Simulation summary

K2AgNbO4 (I-4)
functional: HISS+SOC
calculated E_g (direct): 5.005 eV

Sr2YAgF8 (I4/mmm)
functional: r²SCAN+D3(BJ)-ATM
formation energy from the elements: -3.82 eV atom⁻¹

In2GaAlP4 (Pm)
functional: DFT-PBEsol
lowest q = 0 optical phonon frequency ν_opt (minus sign if imaginary): 51.96 cm^-1

Pd2CuGa (P4/mmm)
functional: DFT-r2SCAN
DOS within ~0.2 eV of E_F: 0.176 states/eV per atom
average v_F: 6.324 10⁵ m/s

In2NAs (R3m), constrained to the In2NP lattice
functional: r²SCAN+SOC
DOS within ~0.2 eV of E_F: 0.137 states/eV per atom

Hf3InN (Pm-3m), constrained to the Ti3InN lattice
functional: DFT-PBEsol
lowest q = 0 optical phonon frequency ν_opt (minus sign if imaginary): 115.2 cm^-1

KTlI2 (R3m), uniaxial strain ε = +4.5% along [11-20]
functional: DFT-HSE06
V/N: 46.3 Å³ per atom

Ga2SnI6 (R3)
functional: rVV10
incompressibility: 14 GPa

CsSrAs (P4/nmm)
functional: DFT-PBEsol
incompressibility: 19 GPa

CsRbP2F8 (C2), on the lattice of CsRbAs2F8
functional: DFT-r2SCAN
total (electronic + ionic) dielectric constant: 8.0

Nb3MoS8 (R3m)
functional: DFT-r2SCAN
DOS within ~0.4 eV of E_F: 0.593 states/eV per atom

V2Ag2C (R-3m)
functional: DFT-HSE06
calculated E_gap: 0.00 eV

Ca2Co2BSi (Immm), -3% biaxial strain in the (100) plane, other dimensions held
functional: DFT-r2SCAN
remark: without LO-TO splitting
highest Γ-point phonon frequency: 908 cm^-1

CdRh2Zn (Fm-3m)
functional: DFT (LDA)
formation energy from the elements: -0.16 eV atom⁻¹

Ca2CuZn (R3m)
functional: rVV10
elastic tensor component C13: 17.07 GPa
elastic tensor component C33: 30.79 GPa
elastic tensor component C44: 10.78 GPa
Hill-averaged Poisson ratio: 0.331

ZrHfS3Te (P3m1), (0001) in-plane biaxial strain of -1%
functional: DFT (LDA)
DOS within ~0.2 eV of E_F: 0.285 states/eV per atom
strain energy: 2.283 meV atom⁻¹
average in-plane stress (tensile positive): -1.440 GPa

Ba2MgIn3 (Cm), (001) in-plane biaxial strain of +0.75%
functional: DFT-HSE06
DOS within ~0.2 eV of E_F: 0.421 states/eV per atom
strain energy: 0.857 meV atom⁻¹
average in-plane stress (tensile positive): 0.521 GPa

CsNaAu2F8 (Imm2)
functional: DFT-r2SCAN
remark: doubtful: it relaxed to a cell whose proportions differ from the given one's by over 8%
lowest q = 0 optical phonon frequency ν_opt (minus sign if imaginary): -89.68 cm^-1
average electronic part of the relative permittivity: 2.426
direction-averaged n(0): 1.558

Hf4RhCd (P4/mmm)
functional: PET-MAD-S 1.6 (machine-learned potential)
V/N: 20.1 Å³ per atom

Li2CN2 (R-3m)
functional: DFT-HSE06
formation energy from the elements: -0.72 eV atom⁻¹

SnGe (R-3m), at 0.5 GPa
functional: GFN1-xTB (tight binding)
V/N: 28.4 Å³ per atom

ScCd2 (P6/mmm)
functional: DFT-PBEsol
incompressibility: 73 GPa

MnFeS2 (P-4m2)
functional: DFT-HSE06
DOS within ~0.2 eV of E_F: 0.331 states/eV per atom
spin polarization ratio near the Fermi energy: 97.78 %
maximum local spin moment: 3.927 μB

Zr2PdAs3 (P-4m2)
functional: PET-MAD-S 1.6 (machine-learned potential)
elastic tensor component C44: 15.28 GPa
Hill-averaged Poisson ratio: 0.362
v_L (polycrystal): 4.593 km/s
S-wave velocity of the polycrystalline material: 2.134 km/s
Debye temperature from elastic constants: 267.9 K

RbCaH2F (P4/mmm), uniaxial strain ε = -0.8% along [100]
functional: DFT (LDA)
strain energy: 0.238 meV atom⁻¹
σ_uniaxial (tensile > 0): -0.615 GPa

Mg4PtZnGe2 (P-6m2)
functional: PET-OMat-S (machine-learned potential)
incompressibility: 68 GPa

SrAg3Ga (I4mm)
functional: PBEsol+SOC
DOS within ~0.2 eV of E_F: 0.469 states/eV per atom

In2Al2As3Sb (R3m)
functional: r²SCANh
calculated E_g (direct): 0.399 eV

SrCu2SiSe4 (I-42m)
functional: DFT-r2SCAN
electron effective mass: 0.20 m₀

CoSi2N2S2 (C2/m), at 2 GPa
functional: revTPSS
maximum local spin moment: 0.977 μB

NaScPb2O6 (R3)
functional: DFT-r2SCAN
lowest q = 0 optical phonon frequency ν_opt (minus sign if imaginary): 124.0 cm^-1
average electronic part of the relative permittivity: 5.620
direction-averaged n(0): 2.371

Ti2WCu (P4/mmm), constrained to the Ti2WAl lattice
functional: r²SCAN+rVV10
DOS within ~0.2 eV of E_F: 0.971 states/eV per atom
average v_F: 3.326 10⁵ m/s